Simulation summary

crystal; space group; case; theory; remark; relative change in volume ΔV/V_0 [%]
TiTaNb2N4; P4/mmm, tetragonal; P = 6 GPa; PBEsol; -; -1.732
alpha-GeTe; R3m; at 4.5 GPa; r2SCAN; -; -9.851
Co2IrPd2Si5; P4mm, tetragonal; P = 3 GPa; PBEsol; -; -1.361
Ba2ZrTiO6; P4/mmm, tetragonal; P = 4 GPa; PBE; -; -2.405
ZnAl2GeO6; P-6m2, hexagonal; P = 4.5 GPa; r2SCAN+D3(BJ); -; -3.252
In2Ga2N3As; P3m1; at 1 GPa; r2SCAN+D3(BJ); -; -1.533
In5P4As; I-4, tetragonal; P = 4 GPa; PBE; -; -5.779
Ge5Se2Te3; R-3m, rhombohedral; P = 2 GPa; r2SCAN; -; -3.229
Zn3InGaO6; R3m, rhombohedral; P = 5 GPa; PBE; -; -3.153
Ba2HfZrTe6; P-3m1, trigonal; P = 2 GPa; PBE; -; -5.416
HfNbO4; P-4m2, tetragonal; P = 15 GPa; PBEsol; -; -6.152
MgZnTe2; R3m, rhombohedral; P = 1.5 GPa; PBEsol; -; -3.386
Bi2InGaO6; P-6m2, hexagonal; P = 6 GPa; PBEsol; -; -3.671
Ba2TiSnO6; P4/mmm, tetragonal; P = 2.5 GPa; PBEsol; -; -1.459
La2MnHfO6; P4/mmm; at 3 GPa; PBEsol; -; -1.642
GaAlP2; P3m1, trigonal; P = 1 GPa; PBEsol; -; -1.118
Sr2CaHf2O7; I4mm, tetragonal; P = 1.5 GPa; PBE; -; -1.049
In3GaSe3S; P3m1; at 1 GPa; r2SCAN+D3(BJ); -; -3.240
2H-SiC; P63mc; at 10 GPa; PBE; -; -4.221
InGaSeTe; P-6m2, hexagonal; P = 2 GPa; PBE+D3(BJ); -; -5.726
Li2AsCl; P-6m2, hexagonal; P = 8 GPa; PBEsol; -; -17.04
CdZnO2; R3m, rhombohedral; P = 2 GPa; PBEsol; -; -1.649
RuNiSi4; R-3m, rhombohedral; P = 5 GPa; PBEsol; -; -2.787
copper indium oxide; P4mm, tetragonal; P = 1.5 GPa; PBE; doubtful; -4.350
KYTi2O6; P4/mmm; at 6 GPa; PBE; -; -3.151
Mg3PSb; P3m1, trigonal; P = 4 GPa; PBEsol; -; -6.478
TiTaMo6; P4/mmm, tetragonal; P = 3 GPa; PBE; -; -1.252
GaAl2BN4; P-6m2, hexagonal; P = 3 GPa; PBE+D3(BJ); -; -7.267
Au5HCl4; I4/mmm, tetragonal; P = 1.5 GPa; r2SCAN+D3(BJ); -; -6.547
ZrSiC2; P3m1; at 9 GPa; PBEsol; -; -4.802
Li2CuAlAs2; R3m, rhombohedral; P = 2.5 GPa; PBEsol; -; -3.646
BePb4SSe4; I4mm, tetragonal; P = 3 GPa; rev-vdW-DF2; -; -6.316